Computed values

Compound  Symmetry  Case  Theory  Result
Cu3AsSe4  Pmn21  (010) surface, 13.4 Å film  LDA  density of states within about 0.2 eV of the Fermi energy 0.522 states/eV per atom
Ti4VGa5  P4/mmm  (110) facet, t_film = 3.9 Å  PBEsol  density of states within about 0.2 eV of the Fermi energy 0.837 states/eV per atom; spin polarization around the Fermi energy -47.96 %; max. atomic spin moment m_s 0.732 μB
La2Cu3Si  P63/mmc  (10-10) facet, t_film = 9.5 Å  PBEsol  density of states within about 0.2 eV of the Fermi energy 0.608 states/eV per atom
Fe2Co3  R-3m  (0001) facet, t_film = 8.1 Å  WC  density of states within about 0.2 eV of the Fermi energy 0.874 states/eV per atom; spin polarization around the Fermi energy -68.77 %; max. atomic spin moment m_s 2.639 μB